Simulation summary

We ran HSE06 on sulfur on the zirconium site in glassy O$_{66.67}$Zr$_{33.33}$ (site average) (remark: this method failed its lab check; a learned potential made the glass) and found that its (2+/0) defect level above the top of the valence band is 2.62 eV and its (2+/0) defect level below the bottom of the conduction band is 2.59 eV. When interstitial calcium in glassy O$_{66.67}$Si$_{33.33}$ (site average) is calculated with r2SCAN (remark: the same calculation in HSE06 failed its lab check; a learned potential made the glass), the (2+/+) defect level above the top of the valence band is 4.42 eV, the (+/0) defect level above the top of the valence band is 3.75 eV and the (2+/0) defect level above the top of the valence band is 4.09 eV. When Si on O's site in amorphous Al2O3 (mean over sites) is calculated with r2SCAN (remark: the same calculation in HSE06 failed its lab check; a learned potential made the glass), the (2+/+) defect level above the top of the valence band is 2.85 eV, the (+/0) defect level above the top of the valence band is 2.75 eV, the (0/-) defect level above the top of the valence band is 4.16 eV, the (-/2-) defect level above the top of the valence band is 3.67 eV, the (2+/0) defect level above the top of the valence band is 2.80 eV and the (0/2-) defect level above the top of the valence band is 3.92 eV.